Sr3LaTa3O12 (R3m), electrons by r2SCAN + SOC → thermopower at room temperature for a doping level of 1e+18 cm⁻³ -574 μV K⁻¹, thermopower at room temperature for a doping level of 1e+19 cm⁻³ -379 μV K⁻¹, thermopower at room temperature for a doping level of 1e+20 cm⁻³ -206 μV K⁻¹, thermopower at room temperature for a doping level of 1e+21 cm⁻³ -78 μV K⁻¹